DFT results

1. MnZnSi$_{2}$O$_{6}$ (space group C2/c, monoclinic): r2SCAN+rVV10 ΔE$_{f}$ -2.6 eV atom⁻¹